DFT results

- Ti2NbC2 (C2/c, no. 15): DFT (PBEsol) frequency of the lowest Γ-point optical mode (negative values denote imaginary frequencies) 173.3 cm^-1, electron-phonon coupling parameter 0.380, electron mean free path at 300 K 5.947 nm
- Ga3AlSb4 (Amm2, no. 38), -1.2% strain applied along the [001] axis: r2SCAN meta-GGA calculated VBM–CBM gap 0.52 eV
- Zr2PdH2 (I4/mmm, no. 139): r2SCAN meta-GGA lattice parameter a 3.218 Å, lattice parameter c 12.48 Å, D_calc 7.479 g cm⁻³, nearest-neighbor distance averaged over all atoms 2.253 Å
- ZnAgVO4 (I-4, no. 82): r2SCAN meta-GGA D_calc 4.530 g cm⁻³, nearest-neighbor distance averaged over all atoms 1.841 Å, lattice parameter a 4.960 Å, lattice parameter c 8.586 Å, avg. NN distance at the Zn site (4 neighbors) 1.935 Å
- Zn4Te3Se (Amm2, no. 38): RS-DDH calculated VBM–CBM gap 1.86 eV
- CdZn2SeTe2 (P2, no. 3), +2.4% strain along the [010] axis, no transverse cell relaxation: DFT (PBEsol) (remark: without LO-TO splitting) highest phonon wavenumber at q = 0 (without LO–TO splitting) 190 cm^-1
- TaAg2 (Cmcm, no. 63): r2SCAN+SOC electronic DOS in a window of about ±0.2 eV centered on the Fermi energy 0.555 states/eV per atom
- In3AlSb4 (P-4m2, no. 115): TASK calculated lowest direct band-gap energy E_dir 0.916 eV
- B2 PdCu, -1.5% equibiaxial strain in (111): SCAN electronic DOS in a window of about ±0.2 eV centered on the Fermi energy 0.835 states/eV per atom, mean Fermi velocity ⟨vF⟩ 3.451 10⁵ m/s, E(ε) − E(0) 8.056 meV/atom, ⟨σ∥⟩ (tension positive) -5.835 GPa
- SrMgCu2Zn2 (P-3m1, no. 164): HSE06 hybrid DFT (remark: without LO-TO splitting) highest phonon wavenumber at q = 0 (without LO–TO splitting) 238 cm^-1
- HfZrSnS6 (Cm, no. 8), -1% equibiaxial strain in (001): rVV10 (remark: without LO-TO splitting) highest phonon wavenumber at q = 0 (without LO–TO splitting) 325 cm^-1
- Pd2Ni3Sn2 (R-3m, no. 166): r2SCAN meta-GGA formation energy per atom -0.20 eV atom⁻¹